1. rhombohedral anhydrous lithium hydroxide (space group R3m, No. 160): GW (G0W0 from PBE) theoretical band gap 7.8 eV
2. monoclinic InO₆Sc₃ (space group Cm, No. 8): MACE-MPA-0 (machine-learned potential) cell volume per atom 13 Å3/atom
3. tetragonal BaTiO3 (space group P4mm), +2% biaxial strain in the (110) plane: rigid-ion Morse (force field) (remark: doubtful) E_strained − E_unstrained 10.63 meV per atom, ⟨σ∥⟩ (tension positive) 6.438 GPa
4. trigonal ordered In₀.₅Ga₀.₅S₀.₁₂₅Se₀.₈₇₅ (space group P3m1, No. 156), external pressure of 2 GPa: PBE+D3(BJ) electron effective mass m* 0.09 m_e
5. GeSi3 (space group C2), -3% biaxial strain in the (001) plane: DFT-PBEsol lowest zone-center optical phonon frequency (negative if imaginary) 79.87 1/cm
6. monoclinic ordered Sc₀.₂₅Ga₀.₂₅Al₀.₅N (space group Pm, No. 6): DFT-PBE (remark: doubtful) hole effective mass mh* harmonically averaged over directions 1.528 m_e
7. Ba2ZrTiO6 (space group P4mm): rigid-ion Morse (force field) (remark: doubtful) lowest zone-center optical phonon frequency (negative if imaginary) 105.3 1/cm
8. rhombohedral La₂NP (space group R-3m, No. 166), +1% isotropic strain within the (0001) plane: DFT-PBE (remark: doubtful) density of electronic states g(E) within roughly 0.2 eV on either side of the Fermi level 0.088 states/eV per atom
9. Zr4TaC5 (space group I4/mmm): DFT-PBEsol cell volume per atom 12 Å3/atom
10. orthorhombic MnNi₂Pt (space group Pmmm, No. 47): DFT-PBEsol (remark: not the ground state) density 12.60 g cm⁻³, a 2.648 Å, ⟨d⟩ from the Mn site to its 12 NNs 2.558 Å
11. monoclinic ordered Ba₀.₅Ca₀.₅Cd₂Sb₂ (space group P2/m, No. 10), +1.5% uniaxial strain parallel to [010]: PET-OMat-S (machine-learned potential) E_strained − E_unstrained 1.083 meV per atom, tension-positive uniaxial stress 0.733 GPa
12. tetragonal dimagnesium titanate, -4.5% isotropic strain within the (001) plane: DFT (LDA) cell volume per atom 10 Å3/atom
13. wurtzite magnesium telluride: HSE06@PBE theoretical lowest direct band-gap energy E_dir 3.134 eV; vs lab value: band gap = 3.49 eV (β, wurtzite, direct)
14. rhombohedral N₇NbZr₆ (space group R-3m, No. 166), -1% isotropic strain within the (0001) plane: AM05 density of electronic states g(E) within roughly 0.4 eV on either side of the Fermi level 0.323 states/eV per atom
15. MnFe7N2 (space group P4/mmm): DFT-PBE a 3.810 Å, unit-cell edge length c 7.576 Å, density 7.157 g cm⁻³, mean nearest-neighbor separation 2.053 Å
16. CuAu-type In₀.₅Ga₀.₅As: SevenNet-0 (machine-learned potential) cell volume per atom 27 Å3/atom